the study of a defect (r2SCAN, against HSE06's band edges) run on ordered Sn0.5Ge0.25Si0.25 (I-42d, tetragonal), Mg interstitial finished: defect's formation energy in mid-gap, under the growth that favours it = 1.68 eV, interstitial's formation energy in mid-gap, from its element = 1.15 eV
the study of a defect (r2SCAN, against HSE06's band edges) run on YSrLiS3 (C2/m, monoclinic), H interstitial finished: defect's formation energy in mid-gap, under the growth that favours it = 0.85 eV
the study of a defect (r2SCAN, against HSE06's band edges) run on GaZn2CuTe4 (I-42m, tetragonal), Mg-for-Ga substitution finished: defect's formation energy in mid-gap, under the growth that favours it = -0.01 eV